| compound | case | theory | remark | result |
|---|---|---|---|---|
| amorphous InGaZnO4 | O atom (neighbours Zn at 1.96 Å (which has 5 O), Zn at 2.01 Å (4 O), In at 2.11 Å (5 O), Ga at 2.18 Å (5 O); 3.49 Å from the defect) at an O vacancy holding one H (charge 0; as H on metal; the missing O was bonded to 2 In, 1 Ga and 1 Zn; nearest metals Ga at 2.1 Å, In at 2.2 Å, Zn at 2.3 Å, In at 2.3 Å and Zn at 3.3 Å) | LAK on r²SCAN geometries | a learned potential made the glass; the structure isn't a minimum in HSE06; it may ionize in a larger cell; this form is never the stable one in HSE06 | s-orbital spin population in the atom's PAW sphere 0.009 electrons; atomic p spin population (PAW sphere) 0.064 electrons |
| non-crystalline Ga-Zn oxide of metal composition Ga:Zn = 1:1 | Ga atom (neighbours O at 1.83, 1.83, 1.85 and 1.87 Å; nearest metal Ga at 2.77 Å; 4.59 Å from the defect) at an O vacancy (charge +1; the missing O was bonded to 2 Ga and 1 Zn; nearest metals Ga at 1.8 Å, Zn at 2.0 Å, Ga at 2.7 Å, Ga at 3.5 Å and Ga at 3.6 Å) | LAK on r²SCAN geometries | a learned potential made the glass; this form is never the stable one in HSE06 | s-orbital spin population in the atom's PAW sphere 0.001 electrons; atomic p spin population (PAW sphere) 0.001 electrons; d-projected spin population within the atomic PAW sphere 0.001 electrons |
| In-Ga-Zn oxide (amorphous, 1:1:4 metal atomic ratio) | Zn atom (neighbours O at 1.91, 1.98 and 1.99 Å; nearest metal Ga at 2.71 Å; 2.99 Å from the defect) at an O vacancy holding one H (charge 0; as H on metal; the missing O was bonded to 2 Ga and 2 Zn; nearest metals Zn at 1.4 Å, Ga at 1.9 Å, Ga at 2.3 Å, Zn at 2.6 Å and Zn at 3.0 Å) | DFT (r2SCAN) | a learned potential made the glass; this form is never the stable one in HSE06 | s-orbital spin population in the atom's PAW sphere 0.042 electrons; atomic p spin population (PAW sphere) 0.057 electrons; d-projected spin population within the atomic PAW sphere 0.018 electrons |
| In-Ga-Zn oxide (amorphous, 5:1:3 metal atomic ratio) | In atom (neighbours O at 2.07, 2.10, 2.12, 2.15 and 2.29 Å; nearest metal In at 3.21 Å; 3.31 Å from the defect) at an O vacancy holding one H (charge 0; as H on metal; the missing O was bonded to 2 In, 1 Ga and 1 Zn; nearest metals In at 2.0 Å, In at 2.0 Å, In at 2.6 Å, In at 3.3 Å and Ga at 3.5 Å) | LAK on r²SCAN geometries | a learned potential made the glass; the structure isn't a minimum in HSE06; it may ionize in a larger cell; this form is never the stable one in HSE06 | s-orbital spin population in the atom's PAW sphere 0.005 electrons; atomic p spin population (PAW sphere) 0.000 electrons; d-projected spin population within the atomic PAW sphere 0.000 electrons |
| In-Ga-Zn oxide (amorphous, 1:3:2 metal atomic ratio) | In atom (neighbours O at 2.03, 2.03, 2.04 and 2.09 Å; nearest metal Zn at 2.91 Å; 4.6 Å from the defect) at an O vacancy (charge +1; the missing O was bonded to 2 Ga and 1 Zn; nearest metals Ga at 1.9 Å, Ga at 1.9 Å, Zn at 2.8 Å, Ga at 3.2 Å and Ga at 3.3 Å) | HSE06 on r²SCAN geometries | a learned potential made the glass; this form is never the stable one in HSE06 | s-orbital spin population in the atom's PAW sphere 0.002 electrons; atomic p spin population (PAW sphere) 0.003 electrons; d-projected spin population within the atomic PAW sphere 0.001 electrons |
| amorphous Ga-Zn oxide (Ga:Zn = 5:1) | O atom (neighbours Ga at 1.88 Å (which has 4 O), Ga at 1.88 Å (4 O), Ga at 1.92 Å (3 O); 2.96 Å from the defect) at an O vacancy holding one H (charge 0; as H on metal; the missing O was bonded to 2 Ga and 1 Zn; nearest metals Ga at 1.6 Å, Ga at 1.8 Å, Zn at 2.2 Å, Ga at 2.9 Å and Ga at 3.1 Å) | HSE06 on r²SCAN geometries | a learned potential made the glass; it may ionize in a larger cell; this form is never the stable one in HSE06 | s-orbital spin population in the atom's PAW sphere 0.007 electrons; atomic p spin population (PAW sphere) 0.056 electrons |
| In-Ga-Zn oxide (amorphous, 3:2:1 metal atomic ratio) | H atom (neighbours Zn at 1.67 Å (which has 4 O); nearest O at 2.22 and 2.55 Å) with the most spin in its sphere at interstitial H (charge 0; as H on metal; nearest metals Zn at 1.7 Å, Zn at 2.3 Å, Ga at 2.9 Å, Ga at 3.2 Å and Ga at 3.3 Å) | DFT (r2SCAN) | a learned potential made the glass; the structure isn't a minimum in HSE06; this form is never the stable one in HSE06 | s-orbital spin population in the atom's PAW sphere 0.210 electrons |
| In-Ga-Zn oxide (amorphous, 1:2:1 metal atomic ratio) | In atom (neighbours O at 2.10, 2.10, 2.15, 2.29 and 2.52 Å; nearest metal Ga at 2.90 Å; 4.45 Å from the defect) at an O vacancy holding one H (charge 0; as H on metal; the missing O was bonded to 1 In, 1 Ga and 1 Zn; nearest metals In at 2.0 Å, Zn at 2.1 Å, Ga at 2.5 Å, Ga at 3.2 Å and Zn at 3.5 Å) | HSE06 on r²SCAN geometries | a learned potential made the glass; this form is never the stable one in HSE06 | s-orbital spin population in the atom's PAW sphere 0.050 electrons; atomic p spin population (PAW sphere) 0.047 electrons; d-projected spin population within the atomic PAW sphere 0.014 electrons |
| non-crystalline Ga-Zn oxide of metal composition Ga:Zn = 1:5 | Zn atom (neighbours O at 1.93, 1.98, 2.02 and 2.07 Å; nearest metal Zn at 2.77 Å; 5.26 Å from the defect) at an O vacancy (charge +1; the missing O was bonded to 4 Zn; nearest metals Zn at 1.7 Å, Zn at 1.9 Å, Zn at 2.1 Å, Zn at 2.5 Å and Zn at 3.4 Å) | HSE06 on r²SCAN geometries | a learned potential made the glass; this form is never the stable one in HSE06 | s-orbital spin population in the atom's PAW sphere 0.001 electrons; atomic p spin population (PAW sphere) 0.002 electrons; d-projected spin population within the atomic PAW sphere 0.001 electrons |
| In-Ga-Zn oxide (amorphous, 2:3:1 metal atomic ratio) | O atom (neighbours Ga at 1.82 Å (which has 3 O), Ga at 2.10 Å (5 O), In at 2.30 Å (5 O), In at 2.35 Å (6 O); 3.01 Å from the defect) at an O vacancy (charge +1; the missing O was bonded to 1 In and 2 Ga; nearest metals Ga at 1.8 Å, In at 2.1 Å, Ga at 2.6 Å, Ga at 3.4 Å and Ga at 3.7 Å) | HSE06 on r²SCAN geometries | a learned potential made the glass; this form is never the stable one in HSE06 | s-orbital spin population in the atom's PAW sphere 0.005 electrons; atomic p spin population (PAW sphere) 0.049 electrons |
| amorphous-phase Ga2O3 | O atom (neighbours Ga at 1.85 Å (which has 3 O), Ga at 1.89 Å (5 O), Ga at 1.99 Å (5 O); 5.03 Å from the defect) at an O vacancy holding two H (charge +1; as one H on metal and a hydroxyl; the missing O was bonded to 3 Ga; nearest metals Ga at 2.0 Å, Ga at 2.2 Å, Ga at 2.6 Å, Ga at 2.7 Å and Ga at 2.9 Å) | HSE06 on r²SCAN geometries | a learned potential made the glass; this form is never the stable one in HSE06 | s-orbital spin population in the atom's PAW sphere 0.007 electrons; atomic p spin population (PAW sphere) 0.045 electrons |
| non-crystalline In-Zn oxide of metal composition In:Zn = 1:2 | In atom (neighbours O at 2.09, 2.10, 2.12, 2.15 and 2.20 Å; nearest metal Zn at 2.87 Å; 2.54 Å from the defect) at interstitial H (charge 0; as H on metal; nearest metals Zn at 2.2 Å, In at 2.5 Å, In at 2.6 Å, In at 2.9 Å and Zn at 3.0 Å) | LAK on r²SCAN geometries | a learned potential made the glass; the structure isn't a minimum in HSE06; this form is never the stable one in HSE06 | s-orbital spin population in the atom's PAW sphere -0.004 electrons; atomic p spin population (PAW sphere) -0.004 electrons; d-projected spin population within the atomic PAW sphere 0.002 electrons |